Simulation summary

Task: estimate the PBEsol at r²SCAN's lattice result for a defect pair of a native C interstitial and S on a lattice site in cubic diamond (carbon) (charge +2, C1 symmetry).
Answer: bond length C-C (the shortest at the defect) 1.309 Å